Calculated properties

We ran DFT (PBEsol) on NiFe<sub>2</sub>V (P4/mmm) and found that its electrical resistivity along the a axis at 300 K is 18 μΩ·cm and its c-axis resistivity at 300 K is 18 μΩ·cm.

When valence-band holes in Mg<sub>2</sub>AsN<sub>3</sub> (Cmc2<sub>1</sub>) is calculated with r2SCAN + spin-orbit coupling, the S (300 K, doping 1e+18 cm⁻³) is 634 uV/K, the S (300 K, doping 1e+19 cm⁻³) is 436 uV/K, the S (300 K, doping 1e+20 cm⁻³) is 244 uV/K and the S (300 K, doping 1e+21 cm⁻³) is 96 uV/K.